Calculations on Rb2BiIO6 (space group Fm-3m) with MACE-MPA-0 (machine-learned potential) yield a bulk elastic modulus of 87 GPa.
With HISS, we obtain for Zn2PdNi (space group P4/mmm) a bulk elastic modulus of 154 GPa.
With PBEsol, we obtain for Nb6TiPt (space group Pm-3) a bulk elastic modulus of 195 GPa.
With PBEsol, we obtain for Rb3RhH6 (space group Fm-3m) a bulk elastic modulus of 25 GPa.
With PBEsol, we obtain for SrAlN (space group P4/nmm) a bulk elastic modulus of 72 GPa.
Calculations on Ti2ZnGa (space group I4/mmm) with MACE-MPA-0 (machine-learned potential) yield a bulk elastic modulus of 120 GPa.
Calculations on MgZnSn2Se3Te (space group Cm) with r²SCAN yield a bulk elastic modulus of 29 GPa.
Calculations on ScHgZnAl (space group F-43m) with LDA yield a bulk elastic modulus of 95 GPa.
Calculations on MgTiAuAg (space group F-43m) with EAM (force field) yield a bulk elastic modulus of 113 GPa.
With HSE06, we obtain for Hf3TaC (space group Pm-3m) a bulk elastic modulus of 163 GPa.
Calculations on MgBeSe2 (space group Cm) with PET-OMAD-S (machine-learned potential) yield a bulk elastic modulus of 59 GPa.
With LDA, we obtain for Ca2MgNAs (space group P4/mmm) a bulk elastic modulus of 79 GPa.
Calculations on MgCu5 (space group P-62m) with PBEsol yield a bulk elastic modulus of 117 GPa.
With PBEsol, we obtain for Zr2Ni2GaSb (space group I-42d) a bulk elastic modulus of 139 GPa.
Calculations on Nb2CoIr3 (space group R-3m) with PBEsol yield a bulk elastic modulus of 294 GPa.
With PET-MAD-S 1.6 (machine-learned potential), we obtain for Ra2Be4As3P (space group Amm2) a bulk elastic modulus of 56 GPa.
With SevenNet-l3i5 (machine-learned potential), we obtain for LuSbO4 (space group C2/c) a bulk elastic modulus of 146 GPa.
Calculations on Ga2B2As3Sb (space group R3m) with MACE-MPA-0 (machine-learned potential) yield a bulk elastic modulus of 76 GPa.
With PET-OMAD-S (machine-learned potential), we obtain for ZrNH (space group F-43m) a bulk elastic modulus of 196 GPa.
Calculations on lithium indium selenide (space group P-4m2) with PBEsol yield a bulk elastic modulus of 36 GPa.
Calculations on Mg4ZnS2TeSe2 (space group Cm) with PBEsol yield a bulk elastic modulus of 51 GPa.
With PET-OMat-S (machine-learned potential), we obtain for Hf2TaWC4 (space group Cmmm) a bulk elastic modulus of 281 GPa.
With LDA, we obtain for Zr2Ge (space group I4/mcm) a bulk elastic modulus of 135 GPa.
With PBEsol, we obtain for Ba4Mg4CuAg3 (space group I4mm) a bulk elastic modulus of 23 GPa.
Calculations on MgZr3N4 (space group I4/mmm) with PBEsol yield a bulk elastic modulus of 243 GPa.
With PBEsol, we obtain for VWSb4 (space group Cm) a bulk elastic modulus of 114 GPa.
With HSE06+D3(BJ), we obtain for ThSe2Cl2 (space group C2/m) a bulk elastic modulus of 25 GPa.
Calculations on TiVW (space group I4mm) with PBEsol yield a bulk elastic modulus of 188 GPa.
With MACE-MPA-0+D3(BJ) (machine-learned potential), we obtain for Cu2InAlTeSe3 (space group P1) a bulk elastic modulus of 61 GPa.
With SOGGA, we obtain for Li3TaS4 (space group P-43m) a bulk elastic modulus of 12 GPa.
Calculations on Sc2HfN (space group Immm) with PET-OMAD-S (machine-learned potential) yield a bulk elastic modulus of 99 GPa.
Calculations on Al2PBi (space group I-42d) with PET-OMat-S (machine-learned potential) yield a bulk elastic modulus of 56 GPa.